DFT results

| Formula | Symmetry | System | Functional | Result | observed |
|---|---|---|---|---|---|
| Ti₃Os₅Ge₂ | No. 166 | - | BEEF-vdW | ρ_calc 14.19 g/cc; E_compound − E_competing phases 2 meV per atom | - |
| Mg5Pt2 | Ibam | - | r2SCAN meta-GGA | ρ_calc 6.72 g/cc; E_compound − E_competing phases 10 meV per atom; cohesion energy 3.51 eV atom⁻¹; DOS at the Fermi level 0.38 per eV per atom | - |
| CoAs₂ | No. 225 | - | r2SCAN meta-GGA | ρ_calc 7.37 g/cc; cohesion energy 3.48 eV atom⁻¹; DOS at the Fermi level 0.48 per eV per atom | CoAs2 (monoclinic, P21/c): density = 7.479 g/cm³ (300 K) |
| Ra₄CuAsS₃ | No. 129 | - | r2SCAN meta-GGA | ρ_calc 6.31 g/cc; E_compound − E_competing phases 61 meV per atom; cohesion energy 4.10 eV atom⁻¹; DOS at the Fermi level 0.11 per eV per atom | - |
| ThNF | No. 166 | - | r²SCAN+rVV10 | ρ_calc 9.47 g/cc; E_compound − E_competing phases 28 meV per atom; cohesion energy 7.16 eV atom⁻¹ | - |
| Li2Al2VO5 | C2/m | - | r²SCAN+U | ρ_calc 3.90 g/cc; E_compound − E_competing phases 25 meV per atom | - |
| Sr₂GeO₄ | No. 62 | - | r2SCAN meta-GGA | ρ_calc 4.96 g/cc; E_compound − E_competing phases 23 meV per atom; cohesion energy 5.41 eV atom⁻¹ | - |
| YZrGe₂ | No. 38 | - | r²SCAN+rVV10 | ρ_calc 6.61 g/cc; E_compound − E_competing phases 49 meV per atom; cohesion energy 5.52 eV atom⁻¹; DOS at the Fermi level 0.35 per eV per atom | - |
| GeSiS₃ | No. 14 | - | r²SCAN+rVV10 | ρ_calc 2.83 g/cc; E_compound − E_competing phases 26 meV per atom; cohesion energy 4.15 eV atom⁻¹ | - |
| Nb₂ZnC | No. 194 | - | r2SCAN meta-GGA | ρ_calc 7.52 g/cc; E_compound − E_competing phases 81 meV per atom; cohesion energy 5.92 eV atom⁻¹; DOS at the Fermi level 0.30 per eV per atom | - |
| Be4AsPI2 | I-42m | - | r²SCAN+rVV10 | ρ_calc 4.11 g/cc; E_compound − E_competing phases 111 meV per atom; cohesion energy 3.43 eV atom⁻¹ | - |
| MgSe | No. 62 | no spin | r²SCAN+rVV10 | ρ_calc 3.90 g/cc; cohesion energy 3.65 eV atom⁻¹ | MgSe (phase not stated): cohesive energy = 662 kJ/mol (heats of formation); MgSe (rock salt, Fm-3m): density = 4.2 g/cm³ |
| Ba₄C₇ | No. 122 | - | r²SCAN+rVV10 | ρ_calc 4.54 g/cc; E_compound − E_competing phases 29 meV per atom; cohesion energy 5.83 eV atom⁻¹ | - |
| Rb₂Mg₂BrCl₅ | No. 123 | - | r²SCAN+rVV10 | ρ_calc 3.12 g/cc; E_compound − E_competing phases 18 meV per atom; cohesion energy 3.53 eV atom⁻¹ | - |
| Ta₂CAs₂ | No. 164 | - | r2SCAN meta-GGA | ρ_calc 9.98 g/cc; E_compound − E_competing phases 192 meV per atom; cohesion energy 6.26 eV atom⁻¹; DOS at the Fermi level 0.49 per eV per atom | - |
| CsSc₂₄As₂₀Te₈ | No. 156 | - | r2SCAN meta-GGA | ρ_calc 4.58 g/cc; E_compound − E_competing phases 41 meV per atom; cohesion energy 4.76 eV atom⁻¹; DOS at the Fermi level 0.16 per eV per atom | - |
| KBaTaNb₄O₉ | No. 99 | - | r2SCAN meta-GGA | ρ_calc 6.91 g/cc; E_compound − E_competing phases 33 meV per atom; cohesion energy 6.60 eV atom⁻¹; DOS at the Fermi level 0.21 per eV per atom | - |
| Ni₁₀Pt₉H₂ | No. 166 | - | r2SCAN meta-GGA | ρ_calc 15.27 g/cc; cohesion energy 4.95 eV atom⁻¹; DOS at the Fermi level 0.614 per eV per atom | - |
| NiGaSi | No. 62 | - | r2SCAN meta-GGA | ρ_calc 6.39 g/cc; E_compound − E_competing phases 80 meV per atom; cohesion energy 4.35 eV atom⁻¹; DOS at the Fermi level 0.22 per eV per atom | - |
| Dy₁₅Mg₂I₁₅Cl₃₂ | No. 1 | - | optB86b-vdW | ρ_calc 4.28 g/cc; E_compound − E_competing phases 65 meV per atom | - |
| Cu₃Mg₂TaO₆ | No. 193 | - | r2SCAN meta-GGA | ρ_calc 6.07 g/cc; cohesion energy 5.45 eV atom⁻¹ | - |
| Cd₄SeS₃ | No. 221 | - | r²SCAN+rVV10 | ρ_calc 6.28 g/cc; E_compound − E_competing phases 55 meV per atom; cohesion energy 2.87 eV atom⁻¹ | - |
| Sc₂ON | No. 141 | - | DFT (PBEsol) | ρ_calc 4.56 g/cc; E_compound − E_competing phases -7 meV per atom; DOS at the Fermi level 0.26 per eV per atom | - |
| CsCu2NbSe2S2 | P-4 | - | r²SCAN+rVV10 | ρ_calc 3.92 g/cc; E_compound − E_competing phases 51 meV per atom; cohesion energy 4.32 eV atom⁻¹ | - |